{"formula": "ordered Ta0.4Nb0.6P", "sg": "C2/m", "xc": "r²SCAN", "average P-site bond length (first coordination sphere) [Å]": 2.651}
{"formula": "InGaAlP3", "sg": "Cm", "xc": "GGA-PBE", "average P-site bond length (first coordination sphere) [Å]": 2.439}
{"formula": "Fe3NiP4", "sg": "Cm", "xc": "GGA-PBE", "average P-site bond length (first coordination sphere) [Å]": 2.388}
{"formula": "AlBP2", "sg": "C2/m", "xc": "rev-vdW-DF2", "average P-site bond length (first coordination sphere) [Å]": 2.008}